{"formula": "CaPbHfTiO6", "sg": "Pm", "xc": "DFT (PBEsol)", "remark": "doubtful", "me* [m_0]": 1.00}
{"formula": "Li2Al2SiGe3O12", "sg": "P1", "xc": "PBE+D3(BJ)", "remark": "doubtful: it includes the strain energy of another functional's geometry", "ΔEf [eV/atom]": -2.3}
{"formula": "W2Si3C5", "sg": "R3m", "xc": "DFT (PBEsol)", "average DOS within approximately ±0.4 eV of the Fermi level [states/eV per atom]": 0.280}
{"formula": "Ge7Si5", "sg": "Cm", "xc": "GFN1-xTB (tight binding)", "theoretical HOMO-LUMO gap [eV]": 0.124}
{"formula": "ordered TiGa0.5Al0.5", "sg": "Pmmm", "case": "(110) surface, 4.6 Å slab", "xc": "RPBE", "theoretical electronic band gap [eV]": 0.0}
{"formula": "ordered Ga0.5Al0.5N", "sg": "P3m1", "case": "neutral Ga vacancy (V_Ga) (site 2 of 2), relative to the pure elements, supercell of 32 atoms", "xc": "DFT (PBEsol)", "E_f [eV]": 7.4}
{"formula": "V2MnFe", "sg": "P4/mmm", "case": "(110) surface, 4.0 Å film", "xc": "DFT (PBE)", "remark": "doubtful: it includes the strain energy of another functional's geometry", "surface energy σ [J m-2]": 2.6}
{"formula": "B4Sb3P", "sg": "P-43m", "xc": "DFT (PBEsol)", "ne − no": 0.000}
{"formula": "delta-tungsten mononitride", "case": "neutral N vacancy (V_N), W-rich environment, 36 atoms per supercell", "xc": "DFT (PBEsol)", "E_f [eV]": -0.6}
{"formula": "aluminum chloride", "case": "atomically thin sheet, biaxial strain ε∥ = +1%", "xc": "PBEsol+D3(BJ)", "electron affinity [eV]": 2.4}
{"formula": "ordered Cd0.25Zn0.75O", "sg": "P3m1", "case": "Zn-site Al (Al_Zn) (site 1 of 6), with 16.7% aluminum", "xc": "DFT (PBE)", "theoretical HOMO-LUMO gap [eV]": 0.000}
{"formula": "Li2MgZrO4", "sg": "I-4m2", "case": "(100) surface, 4.2 Å slab", "xc": "DFT (PBEsol)", "VBM depth below vacuum [eV]": 5.4}
{"formula": "Li4Ag2InBi", "sg": "R3m", "case": "(11-20) surface, 4.6 Å slab", "xc": "DFT (PBEsol)", "average nearest-neighbor distance [Å]": 2.723, "distance between the top and bottom atomic planes of the slab [Å]": 2.799, "smallest interatomic separation [Å]": 2.684}
{"formula": "Ta2ZrN3", "sg": "P-62m", "case": "(10-10) surface, 18.3 Å slab", "xc": "optB88-vdW", "average DOS within approximately ±0.2 eV of the Fermi level [states/eV per atom]": 0.350}
{"formula": "NbMoSe4", "sg": "Pmma", "case": "atomically thin sheet, thickness of 3 layers", "xc": "r2SCAN+D3(BJ)-ATM", "workfunction [eV]": 5.7}
{"formula": "Sc2TiSiO7", "sg": "Cm", "case": "(010) surface, 4.3 Å slab", "xc": "DFT (r2SCAN)", "surface energy σ [J m-2]": 1.5}
{"formula": "Hf2Zr2SeS3Te4", "case": "atomically thin sheet", "xc": "DFT (PBE)", "remark": "doubtful: it includes the strain energy of another functional's geometry", "E_mix (reference: HfZrSe2Te2 and HfZrS2Te2 sheets of the same type) [meV atom⁻¹]": 0.864}
{"formula": "cadmium bromide", "case": "Cd-site Au (Au_Cd) in a sheet, substituted fraction x = 1/12", "xc": "DFT (r2SCAN)", "a [Å]": 4.034, "height difference Δz between the highest and lowest atoms [Å]": 3.708, "mean dopant-site bond length (CN = 6) [Å]": 2.803, "per-atom area change ΔA/A0 [%]": 0.123}
{"formula": "Hf2ZrSe6", "sg": "R-3", "case": "atomically thin sheet, 1-layer-thick film", "xc": "r2SCAN+D3(BJ)-ATM", "cleavage energy [J m-2]": 0.3}
{"formula": "ordered In0.5Ga0.5Se", "sg": "Cm", "case": "atomically thin sheet, 1-layer-thick film", "xc": "PBE+D3(BJ)", "theoretical electronic band gap [eV]": 1.8}
{"formula": "beta-silicon nitride", "sg": "P6_3/m", "case": "(0001) surface, 5.8 Å slab", "xc": "SCAN", "theoretical lowest direct bandgap [eV]": 2.655, "experiment": "bulk Si3N4 (c (cubic), Fd-3m): band gap = 4.8 eV"}
{"formula": "Mg3In2SiO8", "sg": "P1", "case": "neutral O vacancy (V_O) (site 6 of 8), relative to the pure elements, supercell of 28 atoms", "xc": "SCAN", "remark": "doubtful: it includes the strain energy of another functional's geometry", "E_f [eV]": 5.2}
{"formula": "HfSiO4", "sg": "I41/amd", "case": "As substituting for O, 1 in 24", "xc": "HSE06@PBE", "theoretical largest eigenvalue gap in the neighborhood of the Fermi level [eV]": 2.231, "theoretical HOMO-LUMO gap [eV]": 1.552, "net magnetic moment of the simulation cell (spin only) [Bohr magnetons]": 1, "maximum local spin moment [Bohr magnetons]": 0.299, "experiment": "undoped HfSiO4 (amorphous): band gap = 6.0 eV"}
{"formula": "AgBiAsI", "sg": "R3m", "xc": "HSE06+D3(BJ)", "remark": "doubtful: the cells may differ in a second way, such as a distortion that only some of them made, so their differences needn't come from the stated change", "theoretical electronic band gap [eV]": 0.5}